DFT results

HSE06 gives Cl substituting for Se (site 3 of 4) in MgPb2Se3 in P-3m1 (1 in 18) (remark: doubtful: it includes the strain energy of another functional's geometry) a substitution energy E_sub of 0.1 eV.